Computed values

[r2SCAN+rVV10] HgTe₂Y₃ [P3̄m1]: volume per atom = 28.7 Å^3/atom
[r2SCAN+rVV10 with HSE06 band edges] Mg(101̄0) [P6₃/mmc]/Ba₄Ta₂O₉(101̄0) [P6₃/m] contact, coincidence cell 4 (remark: this method failed a lab check: a barrier's change between two metals on one substrate): n-type Schottky barrier height = 1.77 eV, p-type Schottky barrier height = 3.83 eV